Computed values

According to r2SCAN on HSE06 geometries, substitutional Re on the Si site in 4H-silicon carbide (4H polytype, charge 0, spin 1/2, on the hexagonal site of Si, about Cs symmetry, nucleus: Si with 4 C at 1.88 to 1.89 Å, 3.13 Å from the atom with the most spin) (remark: a mean over unlike nuclei or directions; the isotropic part lacks core polarization) has a Fermi-contact hyperfine coupling a for silicon-29 of -53.3 MHz and a b(²⁹Si) (A∥ = a + 2b) of -3.39 MHz.